DFT results

Calculations on H-decorated B_Si near the interface of SiO$_{2}$ on Si(001), interface model 2 (0.6 Å into the amorphous SiO2 from interface 1) with r2SCAN (remark: one site in one model; shallow levels aren't counted) yield a Fermi-level-independent charge state within the band gap of Si of 0.00 e.